First-principles data

MACE-MPA-0 (machine-learned potential) predicts that Hf$_{2}$TiAl [#123] has a minimum optical phonon frequency ω$_{min}$ at the Γ point (imaginary modes negative) of 101.1 cm⁻¹.
PBEsol gives Ir$_{2}$SnPb$_{3}$ [#224] ([001], [110] shear strain component = +1.5%) a minimum optical phonon frequency ω$_{min}$ at the Γ point (imaginary modes negative) of 47.66 cm⁻¹.
r²SCAN+D3(BJ) predicts that SAt [P-1] (on the lattice of SeAt) has a minimum optical phonon frequency ω$_{min}$ at the Γ point (imaginary modes negative) of -57.15 cm⁻¹.
PBEsol predicts that AgCu$_{2}$AsTe$_{4}$ [#121] has a minimum optical phonon frequency ω$_{min}$ at the Γ point (imaginary modes negative) of 37.30 cm⁻¹, an average κ$_{L}$ at 300 K of 3.009 W m⁻¹ K⁻¹, a κ$_{L}$ perpendicular to c at 300 K of 3.266 W m⁻¹ K⁻¹, a lattice thermal conductivity parallel to c (300 K) of 2.493 W m⁻¹ K⁻¹ and a lattice thermal conductivity (κ$_{xx}$ + κ$_{yy}$ + κ$_{zz}$)/3 at 300 K with one isotope per element of 3.035 W m⁻¹ K⁻¹.
PET-OMAD-S (machine-learned potential) gives Ca2HgNAs [P4/mmm] a minimum optical phonon frequency ω$_{min}$ at the Γ point (imaginary modes negative) of -53.52 cm⁻¹.
HSE06 predicts that LaRuGe$_{2}$ [#166] has a minimum optical phonon frequency ω$_{min}$ at the Γ point (imaginary modes negative) of 114.2 cm⁻¹.
HSE06 gives GaAl$_{3}$As$_{2}$PSb [#6] a minimum optical phonon frequency ω$_{min}$ at the Γ point (imaginary modes negative) of 59.56 cm⁻¹.
optB88-vdW predicts that ScTaP$_{2}$ [#166] has a minimum optical phonon frequency ω$_{min}$ at the Γ point (imaginary modes negative) of 124.4 cm⁻¹.
PBEsol predicts that Ba$_{2}$CaZn$_{3}$O$_{3}$S$_{3}$ [#146] (-1.5% (0001) biaxial strain) has a minimum optical phonon frequency ω$_{min}$ at the Γ point (imaginary modes negative) of 59.16 cm⁻¹, a mean clamped-ion dielectric constant of 5.159, a static refractive index n(0) averaged over directions of 2.271 and a birefringence Δn (n$_{e}$ − n$_{o}$) of -0.225.
r2SCAN gives Ta2O5 [Pmmn] a minimum optical phonon frequency ω$_{min}$ at the Γ point (imaginary modes negative) of 26.93 cm⁻¹, an average κ$_{L}$ at 300 K of 12.46 W m⁻¹ K⁻¹ and a lattice thermal conductivity (κ$_{xx}$ + κ$_{yy}$ + κ$_{zz}$)/3 at 300 K with one isotope per element of 12.47 W m⁻¹ K⁻¹. In the lab, Ta2O5 (phase not stated) shows a thermal conductivity of 0.12 W/(m K) (cross-plane, 0.5-2.0 um sputtered film on silicon).
EAM (force field) predicts that Co$_{2}$AgAl [#156] (uniaxial [1$\bar{1}$00] strain of +2%, laterally clamped) has a minimum optical phonon frequency ω$_{min}$ at the Γ point (imaginary modes negative) of 69.51 cm⁻¹.
MEAM (force field) predicts that L12 TiPd$_{3}$ (under uniaxial strain of -3% in the [111] direction) has a minimum optical phonon frequency ω$_{min}$ at the Γ point (imaginary modes negative) of 130.9 cm⁻¹.